Relaxed structures from a DFT study of a free-standing (201) film of 12 cation layers cut from antipolar orthorhombic (Pbca) ZrO2; indexed on a 10.1 × 5.3 × 5.1 Å cell, bare

They can include metastable forms, forms that only their symmetry keeps from distorting, and reference structures, such as a clean host or a free molecule. Many lattices were held, and may come from another functional. Learned potentials proposed many of the starting structures, and made any amorphous part.

A film (96 O and 48 Zr atoms), relaxed in r2SCAN+rVV10:
144
Lattice="5.2627 0 0 0 14.3113 0 0 0 35.2" pbc="T T F"
O 2.586 5.328 7.009
O 2.523 12.516 7.072
O 3.918 9.149 7.422
O 3.892 1.984 7.529
Zr 2.799 0.087 7.842
O 1.412 1.724 7.827
Zr 2.817 7.245 7.848
O 1.394 8.849 7.796
Zr 2.612 10.588 7.842
Zr 2.637 3.537 7.907
O 4.711 6.92 8.498
O 4.605 14.169 8.765
O 4.053 11.109 9.198
Zr 5.181 1.98 9.284
O 4.119 3.94 9.286
Zr 5.132 9.077 9.31
O 2.075 6.377 9.427
O 1.353 3.722 9.518
O 1.378 10.833 9.51
O 1.906 13.798 9.475
Zr 0.184 5.602 9.832
Zr 0.176 12.589 9.808
O 3.181 8.713 9.984
O 3.298 1.818 10.479
O 0.474 7.785 10.773
O 0.659 1.3 11.096
O 3.878 5.708 11.222
Zr 2.872 10.894 11.249
O 3.973 12.896 11.18
Zr 2.825 3.797 11.274
Zr 2.443 0.175 11.442
Zr 2.434 7.366 11.388
O 1.293 12.523 11.547
O 1.324 5.332 11.611
O 4.76 10.229 11.565
O 2.059 9.418 12.292
O 4.584 3.603 12.376
O 1.994 2.987 12.925
O 3.889 0.398 12.966
O 3.989 7.543 12.963
Zr 5.075 5.668 13.102
Zr 5.064 12.766 13.119
Zr 0.163 1.927 13.187
Zr 0.171 9.115 13.156
O 1.352 0.069 13.269
O 1.279 7.217 13.305
O 3.254 11.742 13.311
O 0.614 11.148 13.986
O 3.277 5.411 14.184
O 0.653 4.816 14.748
O 3.89 9.333 14.743
O 4.005 2.191 14.766
Zr 2.797 7.461 14.828
Zr 2.799 0.315 14.874
Zr 2.46 3.726 14.989
Zr 2.45 10.9 14.987
O 1.253 1.859 15.067
O 1.356 9.02 15.08
O 4.607 13.528 15.094
O 1.977 12.949 15.677
O 4.611 7.214 15.937
O 1.973 6.65 16.53
O 4.004 11.137 16.537
O 3.886 3.993 16.556
Zr 5.087 9.252 16.608
Zr 5.084 2.114 16.661
Zr 0.177 5.54 16.761
Zr 0.182 12.71 16.789
O 3.277 1.011 16.883
O 1.377 3.655 16.866
O 1.262 10.827 16.881
O 0.653 0.435 17.468
O 3.284 9.026 17.733
O 4.008 5.806 18.334
O 0.646 8.45 18.317
O 3.894 12.945 18.319
Zr 2.809 3.92 18.44
Zr 2.814 11.062 18.411
Zr 2.453 7.346 18.54
Zr 2.456 0.208 18.592
O 1.254 5.467 18.645
O 4.605 2.81 18.671
O 1.373 12.635 18.664
O 1.98 2.246 19.264
O 4.609 10.823 19.523
O 3.988 0.44 20.121
O 3.884 7.601 20.133
O 1.976 10.244 20.106
Zr 5.091 5.735 20.212
Zr 5.081 12.872 20.214
Zr 0.168 9.146 20.327
Zr 0.166 1.999 20.373
O 1.374 7.27 20.435
O 1.259 0.127 20.458
O 3.285 4.645 20.452
O 0.645 4.05 21.016
O 3.246 12.624 21.215
O 3.91 2.244 21.895
O 3.983 9.391 21.932
O 0.624 12.03 21.89
Zr 2.802 0.346 22.045
Zr 2.794 7.534 22.014
Zr 2.444 3.793 22.098
Zr 2.433 11.006 22.082
O 1.357 1.917 22.237
O 1.257 9.062 22.234
O 4.626 6.474 22.276
O 1.952 5.858 22.824
O 4.69 0.043 22.91
O 3.955 4.129 23.59
O 2.128 13.544 23.637
O 3.924 11.248 23.653
Zr 5.065 2.095 23.813
Zr 5.075 9.286 23.759
Zr 0.194 5.664 23.927
O 1.246 3.753 23.978
O 1.342 10.876 24.02
Zr 0.241 12.877 23.952
O 3.291 8.161 24.104
O 3.105 1.676 24.427
O 0.667 7.643 24.721
O 0.549 0.749 25.218
Zr 2.815 3.858 25.368
Zr 2.808 11.183 25.392
O 3.985 5.739 25.683
O 4.538 9.974 25.726
O 4.009 12.938 25.691
O 4.706 3.084 25.773
Zr 2.5 0.384 25.89
O 1.488 5.521 25.915
Zr 2.55 7.481 25.917
O 1.422 12.662 26.002
O 1.975 9.603 26.436
O 2.081 2.54 26.703
Zr 0.007 5.923 27.294
O 4.025 0.611 27.404
Zr 0.186 2.214 27.351
O 4.044 7.737 27.374
Zr 0.168 9.374 27.359
Zr 5.244 13.183 27.359
O 1.261 7.477 27.671
O 1.288 0.311 27.778
O 5.155 11.255 28.129
O 5.22 4.132 28.191

A film (96 O and 48 Zr atoms), relaxed in r2SCAN+rVV10:
144
Lattice="5.2627 0 0 0 14.3113 0 0 0 35.3" pbc="T T F"
O 2.956 12.73 7.023
O 3.819 2.076 7.611
O 1.246 9.054 7.722
O 3.736 9.222 7.657
Zr 2.843 0.169 7.878
O 1.328 1.81 7.935
Zr 2.395 10.944 7.896
O 0.568 11.784 7.87
O 1.713 5.501 8.048
Zr 2.46 3.505 8.116
O 4.282 6.41 8.175
Zr 2.583 7.556 8.282
O 4.559 14.305 8.955
Zr 5.102 9.33 9.199
O 4.013 3.89 9.418
Zr 5.095 1.966 9.465
Zr 0.146 5.566 9.529
O 3.844 11.102 9.461
O 1.923 13.808 9.503
Zr 0.182 12.567 9.673
O 1.279 3.607 9.778
O 1.413 10.655 9.848
O 1.036 7.51 9.883
O 3.494 8.192 10.01
O 3.261 1.836 10.643
O 0.642 1.276 11.239
O 3.887 5.737 11.203
O 3.972 12.886 11.281
Zr 2.82 3.841 11.37
Zr 2.837 10.981 11.384
Zr 2.44 0.124 11.497
O 1.341 5.482 11.503
Zr 2.477 7.309 11.586
O 1.26 12.545 11.586
O 4.65 9.997 11.655
O 1.986 9.303 12.228
O 4.596 3.628 12.458
O 1.955 3.089 13.027
O 4.033 7.53 13.037
O 3.886 0.401 13.058
Zr 5.097 5.634 13.108
Zr 5.074 12.815 13.139
Zr 0.169 1.925 13.259
Zr 0.169 9.166 13.294
O 1.367 0.065 13.365
O 1.259 7.218 13.373
O 3.278 11.727 13.427
O 0.649 11.162 14.019
O 3.282 5.431 14.214
O 3.998 2.211 14.839
O 0.653 4.867 14.816
O 3.883 9.34 14.846
Zr 2.812 7.46 14.931
Zr 2.81 0.325 14.955
O 1.254 1.877 15.142
Zr 2.451 3.75 15.058
Zr 2.453 10.927 15.103
O 1.376 9.033 15.188
O 4.613 13.545 15.184
O 1.984 12.964 15.783
O 4.604 7.236 16.04
O 3.887 4.021 16.627
O 1.981 6.661 16.611
O 4.007 11.155 16.633
Zr 5.081 2.134 16.733
Zr 5.087 9.271 16.713
Zr 0.177 5.554 16.841
O 1.375 3.678 16.938
Zr 0.178 12.743 16.873
O 3.28 1.036 16.97
O 1.255 10.849 16.979
O 0.653 0.463 17.557
O 3.284 9.047 17.833
O 4.008 5.825 18.418
O 0.649 8.464 18.409
O 3.895 12.968 18.409
Zr 2.81 3.941 18.517
Zr 2.813 11.089 18.505
Zr 2.457 7.363 18.634
Zr 2.457 0.233 18.677
O 4.607 2.838 18.749
O 1.255 5.487 18.726
O 1.374 12.661 18.757
O 1.981 2.273 19.348
O 4.609 10.845 19.616
O 3.989 0.466 20.206
O 3.885 7.621 20.222
O 1.975 10.267 20.196
Zr 5.092 5.755 20.296
Zr 5.084 12.898 20.3
Zr 0.168 9.167 20.419
O 1.26 0.155 20.545
Zr 0.166 2.026 20.454
O 3.285 4.665 20.534
O 1.376 7.288 20.523
O 0.646 4.073 21.102
O 3.248 12.649 21.304
O 3.912 2.268 21.98
O 3.984 9.412 22.02
O 0.626 12.055 21.977
Zr 2.804 0.371 22.131
Zr 2.796 7.554 22.104
Zr 2.446 3.815 22.184
Zr 2.436 11.029 22.167
O 1.359 1.942 22.322
O 1.258 9.083 22.322
O 4.627 6.494 22.363
O 1.954 5.879 22.912
O 4.692 0.067 22.997
O 3.957 4.151 23.676
O 3.926 11.27 23.74
O 2.129 13.569 23.724
Zr 5.076 9.307 23.847
Zr 5.067 2.119 23.899
Zr 0.195 5.685 24.014
Zr 0.243 12.899 24.036
O 1.249 3.775 24.065
O 1.344 10.898 24.106
O 3.292 8.182 24.192
O 3.108 1.699 24.513
O 0.669 7.664 24.809
O 0.551 0.774 25.307
Zr 2.817 3.88 25.456
Zr 2.809 11.204 25.479
O 3.986 5.761 25.769
O 4.539 9.995 25.813
O 4.01 12.96 25.777
O 4.709 3.108 25.859
Zr 2.502 0.405 25.975
O 1.49 5.542 26.002
Zr 2.551 7.503 26.005
O 1.422 12.684 26.087
O 1.976 9.625 26.523
O 2.084 2.562 26.79
Zr 0.188 2.234 27.436
Zr 0.008 5.943 27.38
Zr 0.169 9.395 27.446
Zr 5.245 13.205 27.445
O 4.027 0.633 27.49
O 4.045 7.758 27.461
O 1.262 7.498 27.758
O 1.29 0.332 27.864
O 5.156 11.277 28.215
O 5.221 4.153 28.277
